Simulation summary

According to r2SCAN+D4, BiTe2 (P-3m1) has a mass density of 7.69 g/cc, an energy relative to competing phases of 130 meV per atom and a density of states at the Fermi level of 0.71 per eV per atom.
According to r2SCAN+rVV10 with the gap of HSE06, with independent particles, Bi3SbS6 (R3) has a 248 nm k value of the film of 2.56 and a refractive index n of the film at 248 nm of 2.04.
According to DFT (r2SCAN), monoclinic Cu2B2SeS3 (No. 5) (remark: without LO-TO splitting) has a highest optical phonon frequency at Γ of 643 1/cm.
At the r2SCAN+rVV10 level, orthorhombic AlSiCN (No. 31) shows a calculated smallest valence-to-conduction band separation at the same k-point of 4.20 eV.